DFT results

Formula & System & Functional & Remark & Result \\
\hline
amorphous oxide of In and Ga in the atomic ratio 2:1 & In atom (bonded to 5 O; 3.63 Å from the defect) at interstitial H (charge -1; as H on metal; nearest metals In at 1.8 Å, Ga at 2.5 Å, Ga at 2.8 Å, Ga at 2.9 Å and Ga at 3.0 Å) & DFT (r2SCAN) & such values missed their lab check, which had only other elements; a learned potential made the glass; usually not the lowest form at this charge; includes a lasting rearrangement of the glass & ¹¹⁵In quadrupolar coupling constant C_Q 207 MHz; quadrupolar asymmetry parameter η$_Q$ 0.76 \\
amorphous indium gallium zinc oxide with an atomic ratio of In:Ga:Zn = 3:2:1 & In atom (bonded to 5 O; 3.64 Å from the defect) at interstitial H (charge -1; as H on metal; nearest metals Ga at 1.7 Å, Ga at 1.9 Å, Ga at 2.8 Å, Ga at 2.9 Å and In at 3.3 Å) & HSE06 on r²SCAN geometries & such values missed their lab check, which had only other elements; a learned potential made the glass; usually not the lowest form at this charge & ¹¹⁵In quadrupolar coupling constant C_Q -367 MHz \\
amorphous In-Zn oxide (In:Zn = 5:1) & In atom (bonded to 5 O at 2.06 to 2.29 Å), defect-free, quenched sample 5 & r²SCAN with semicore states & such values missed their lab check, which had only other elements; a learned potential made the glass & ¹¹⁵In quadrupolar coupling constant C_Q 249 MHz \\
amorphous indium gallium zinc oxide with an atomic ratio of In:Ga:Zn = 5:1:6 & In atom (bonded to 5 O and 1 H; to 5 O without the defect; 2.05 Å from the defect) at an O vacancy holding one H (charge +1; as H on metal; the missing O was bonded to 2 In and 2 Zn; nearest metals In at 1.8 Å, In at 2.1 Å, Zn at 2.4 Å, Zn at 2.7 Å and Zn at 2.9 Å) & DFT (r2SCAN) & such values missed their lab check, which had only other elements; a learned potential made the glass; includes a lasting rearrangement of the glass & ¹¹⁵In quadrupolar coupling constant C_Q 191 MHz; quadrupolar asymmetry parameter η$_Q$ 0.38 \\
amorphous In-Ga-Zn oxide (In:Ga:Zn = 2:3:1) & In atom (bonded to 5 O at 2.01 to 2.43 Å), defect-free, quenched sample 6 & r²SCAN with semicore states & such values missed their lab check, which had only other elements; a learned potential made the glass; the sign means little, as η is near 1 & ¹¹⁵In quadrupolar coupling constant C_Q -456 MHz \\
amorphous oxide of In and Ga in the atomic ratio 1:1 & In atom (bonded to 6 O; 2.36 Å from the defect) at an O vacancy (charge +2; the missing O was bonded to 3 In and 1 Ga; nearest metals In at 2.4 Å, In at 2.4 Å, Ga at 2.5 Å, In at 2.6 Å and Ga at 3.1 Å) & HSE06 on r²SCAN geometries & such values missed their lab check, which had only other elements; a learned potential made the glass; includes a lasting rearrangement of the glass; the sign means little, as η is near 1 & ¹¹⁵In quadrupolar coupling constant C_Q -346 MHz \\
amorphous indium gallium zinc oxide with an atomic ratio of In:Ga:Zn = 2:1:1 & In atom (bonded to 4 O; 3.14 Å from the defect) at interstitial H (charge -1; as a hydroxyl; nearest metals Zn at 2.6 Å, In at 2.7 Å, In at 3.0 Å, In at 3.1 Å and In at 3.1 Å) & HSE06 on r²SCAN geometries & such values missed their lab check, which had only other elements; a learned potential made the glass; metals trap two of the electrons, and in HSE06 such forms are almost never as stable as charge +1; includes a lasting rearrangement of the glass & ¹¹⁵In quadrupolar coupling constant C_Q 279 MHz \\
amorphous indium gallium zinc oxide with an atomic ratio of In:Ga:Zn = 3:1:1 & In atom (bonded to 6 O at 2.07 to 2.53 Å), no defects, quench #6 & LAK on r²SCAN geometries & such values missed their lab check, which had only other elements; a learned potential made the glass & ¹¹⁵In quadrupolar coupling constant C_Q -237 MHz \\
amorphous In-Zn oxide (In:Zn = 2:1) & In atom (bonded to 5 O; to 6 O without the defect; 3.44 Å from the defect) at interstitial H (charge +1; as a hydroxyl; nearest metals Zn at 2.4 Å, In at 2.6 Å, Zn at 2.8 Å, In at 2.9 Å and In at 2.9 Å) & DFT (r2SCAN) & such values missed their lab check, which had only other elements; a learned potential made the glass & ¹¹⁵In quadrupolar coupling constant C_Q -196 MHz; quadrupolar asymmetry parameter η$_Q$ 0.24 \\
InGaZnO$_4$ with an amorphous structure & In atom (with a share of the trapped electrons; neighbours O at 2.16, 2.24, 2.25 and 2.54 Å; nearest metal In at 2.90 Å; 1.76 Å from the defect) at an O vacancy holding one H (charge -1; as H on metal; the missing O was bonded to 2 In and 1 Zn; nearest metals In at 1.8 Å, In at 1.9 Å, Zn at 2.2 Å, Ga at 2.8 Å and Ga at 3.0 Å) & HSE06 on r²SCAN geometries & such values missed their lab check, which had only other elements; a learned potential made the glass; the structure isn't a minimum in HSE06; it may ionize in a larger cell; metals trap two of the electrons, and in HSE06 such forms are almost never as stable as charge +1 & ¹¹⁵In quadrupolar coupling constant C_Q 214 MHz; quadrupolar asymmetry parameter η$_Q$ 0.49 \\
In$_2$O$_3$ with an amorphous structure & In atom (bonded to 6 O; 3.18 Å from the defect) at interstitial H (charge -1; as a hydroxyl; nearest metals In at 2.7 Å, In at 2.8 Å, In at 2.9 Å, In at 3.2 Å and In at 3.7 Å) & LAK on r²SCAN geometries & such values missed their lab check, which had only other elements; a learned potential made the glass; metals trap two of the electrons, and in HSE06 such forms are almost never as stable as charge +1 & ¹¹⁵In quadrupolar coupling constant C_Q 171 MHz \\
amorphous oxide of In and Ga in the atomic ratio 3:1 & In atom (bonded to 5 O; to 6 O without the defect; 2.77 Å from the defect) at an O vacancy holding one H (charge +1; as H on metal; the missing O was bonded to 4 In; nearest metals In at 1.9 Å, In at 2.3 Å, In at 2.6 Å, In at 2.8 Å and In at 3.3 Å) & HSE06 on r²SCAN geometries & such values missed their lab check, which had only other elements; a learned potential made the glass & ¹¹⁵In quadrupolar coupling constant C_Q -402 MHz \\
amorphous In-Ga-Zn oxide (In:Ga:Zn = 2:1:3) & In atom (bonded to 6 O; to 5 O without the defect; 3.15 Å from the defect) at interstitial H (charge -1; as H on metal; nearest metals Ga at 1.6 Å, Zn at 1.9 Å, Zn at 3.1 Å, In at 3.2 Å and In at 3.3 Å) & LAK on r²SCAN geometries & such values missed their lab check, which had only other elements; a learned potential made the glass; usually not the lowest form at this charge; includes a lasting rearrangement of the glass & ¹¹⁵In quadrupolar coupling constant C_Q -415 MHz \\
amorphous oxide of In and Zn in the atomic ratio 1:2 & In atom (bonded to 5 O and 1 H; to 5 O without the defect; 2.04 Å from the defect) at interstitial H (charge -1; as H on metal; nearest metals In at 1.9 Å, In at 2.0 Å, Zn at 2.8 Å, In at 2.9 Å and Zn at 3.1 Å) & LAK on r²SCAN geometries & such values missed their lab check, which had only other elements; a learned potential made the glass; usually not the lowest form at this charge & ¹¹⁵In quadrupolar coupling constant C_Q 159 MHz \\
amorphous oxide of In and Zn in the atomic ratio 1:1 & In atom (bonded to 6 O; 3.87 Å from the defect) at an O vacancy with one H 4.1 Å away (charge -1; as H on metal; the missing O was bonded to 2 In and 2 Zn; the metals nearest to the vacant site are Zn at 1.6 Å, In at 1.8 Å, In at 2.5 Å, In at 3.1 Å and Zn at 3.3 Å) & LAK on r²SCAN geometries & such values missed their lab check, which had only other elements; a learned potential made the glass; metals trap two of the electrons, and in HSE06 such forms are almost never as stable as charge +1 & ¹¹⁵In quadrupolar coupling constant C_Q 194 MHz \\
amorphous indium gallium zinc oxide with an atomic ratio of In:Ga:Zn = 10:1:1 & In atom (with a share of the trapped electrons; neighbours O at 2.07, 2.13 and 2.13 Å; H at 2.34 Å; nearest metal In at 2.97 Å; 1.66 Å from the defect) at an O vacancy with one H 3.6 Å away (charge -1; as H on metal; the missing O was bonded to 3 In and 1 Zn; the metals nearest to the vacant site are In at 1.7 Å, In at 2.0 Å, In at 2.3 Å, In at 3.5 Å and In at 3.9 Å) & DFT (r2SCAN) & such values missed their lab check, which had only other elements; a learned potential made the glass; it may ionize in a larger cell; metals trap two of the electrons, and in HSE06 such forms are almost never as stable as charge +1; the sign means little, as η is near 1 & ¹¹⁵In quadrupolar coupling constant C_Q 214 MHz; quadrupolar asymmetry parameter η$_Q$ 0.86 \\
amorphous indium gallium zinc oxide with an atomic ratio of In:Ga:Zn = 4:1:1 & In atom (neighbours O at 2.10, 2.13, 2.14 and 2.18 Å; H at 1.92 Å; nearest metal In at 3.16 Å; 1.92 Å from the defect) at an O vacancy holding one H (charge +1; as H on metal; the missing O was bonded to 3 In and 1 Zn; nearest metals In at 2.2 Å, In at 2.3 Å, Zn at 2.5 Å, In at 2.6 Å and Ga at 3.3 Å) & LAK on r²SCAN geometries & such values missed their lab check, which had only other elements; a learned potential made the glass & ¹¹⁵In quadrupolar coupling constant C_Q 287 MHz; quadrupolar asymmetry parameter η$_Q$ 0.37 \\
amorphous indium gallium zinc oxide with an atomic ratio of In:Ga:Zn = 2:1:2 & In atom (bonded to 5 O; 3.98 Å from the defect) at an O vacancy holding two H (charge 0; as two H on metals; the missing O was bonded to 1 In, 1 Ga and 1 Zn; nearest metals Ga at 1.7 Å, Zn at 2.1 Å, In at 2.2 Å, Zn at 3.4 Å and Ga at 3.5 Å) & LAK on r²SCAN geometries & such values missed their lab check, which had only other elements; a learned potential made the glass & ¹¹⁵In quadrupolar coupling constant C_Q 211 MHz \\
amorphous In-Ga-Zn oxide (In:Ga:Zn = 1:4:1) & In atom (bonded to 6 O at 2.07 to 2.33 Å), defect-free, quenched sample 7 & LAK on r²SCAN geometries & such values missed their lab check, which had only other elements; a learned potential made the glass & ¹¹⁵In quadrupolar coupling constant C_Q 107 MHz \\
amorphous In-Ga-Zn oxide (In:Ga:Zn = 3:1:2) & In atom (bonded to 6 O; 3.75 Å from the defect) at an O vacancy holding two H (charge 0; as two H on metals; the missing O was bonded to 2 In, 1 Ga and 1 Zn; nearest metals In at 2.0 Å, In at 2.2 Å, Ga at 2.3 Å, Zn at 2.8 Å and Ga at 3.3 Å) & LAK on r²SCAN geometries & such values missed their lab check, which had only other elements; a learned potential made the glass; includes a lasting rearrangement of the glass & ¹¹⁵In quadrupolar coupling constant C_Q 351 MHz \\
amorphous indium gallium zinc oxide with an atomic ratio of In:Ga:Zn = 1:2:1 & In atom (bonded to 5 O at 2.01 to 2.19 Å), no defects, quench #5 & LAK on r²SCAN geometries & such values missed their lab check, which had only other elements; a learned potential made the glass & ¹¹⁵In quadrupolar coupling constant C_Q 243 MHz \\
amorphous In-Ga oxide (In:Ga = 1:5) & In atom (bonded to 6 O; 3.48 Å from the defect) at interstitial H (charge +1; as a hydroxyl; nearest metals Ga at 2.4 Å, Ga at 2.5 Å, Ga at 2.7 Å, Ga at 2.7 Å and In at 3.5 Å) & LAK on r²SCAN geometries & such values missed their lab check, which had only other elements; a learned potential made the glass; includes a lasting rearrangement of the glass & ¹¹⁵In quadrupolar coupling constant C_Q -174 MHz \\
amorphous oxide of In and Ga in the atomic ratio 1:2 & In atom (bonded to 4 O and 1 H; to 5 O without the defect; 1.95 Å from the defect) at interstitial H (charge -1; as H on metal; nearest metals Ga at 1.8 Å, In at 2.0 Å, In at 2.7 Å, Ga at 3.2 Å and In at 3.4 Å) & HSE06 on r²SCAN geometries & such values missed their lab check, which had only other elements; a learned potential made the glass; usually not the lowest form at this charge & ¹¹⁵In quadrupolar coupling constant C_Q 145 MHz \\